NaCl-type barium sulfide, Baᵢ⁰ defect, 32-atom supercell, Ba-rich conditions; DFT-PBEsol (remark: doubtful: it includes the strain energy of another functional's geometry); formation energy: 2.95 eV
TaC (tantalum carbide) (space group I4/mmm, no. 139), Vac_C⁰ defect, (001) biaxial strain ε = -1.6%, 32-atom cell, C-rich limit; SevenNet-0 (machine-learned potential); formation energy: 0.60 eV
Bi2Sb4Te9 (space group P1), neutral Te vacancy (site 1 of 9), 30-atom cell, from the pure elements; r²SCAN+D3(BJ); formation energy: 1.57 eV
ordered In₀.₂₅Ga₀.₇₅Se₀.₇₅S₀.₂₅ (space group P3m1, no. 156), Se_S⁰ defect, relative to the pure elements, supercell of 32 atoms; PBEsol+D3 (remark: doubtful: it includes the strain energy of another functional's geometry); formation energy: 0.19 eV
ordered Ga₀.₅Al₀.₅P (space group R3m, no. 160), Ga_Al⁰ defect, relative to the pure elements, supercell of 28 atoms; MACE-MPA-0+D3(BJ) (machine-learned potential); formation energy: 0.33 eV
MgZnSiO₄ (space group Imma, no. 74), Vac_Si⁰ defect, relative to the pure elements, supercell of 28 atoms; DFT-PBEsol; formation energy: 12.14 eV
cubic double perovskite Ba₂CaOsO₆, Ca_Ba⁰ defect, relative to the pure elements, supercell of 30 atoms; DFT (LDA); formation energy: 0.86 eV
ordered PbS₀.₅Se₀.₅ (space group R3̄m, no. 166), Pb_Se⁰ defect, relative to the pure elements, supercell of 28 atoms; SCAN (remark: doubtful: it includes the strain energy of another functional's geometry); formation energy: 3.04 eV